Within PET-MAD-S 1.6 (machine-learned potential), CaLaIrCu (space group #38) is found to have a B_0 of 60 GPa.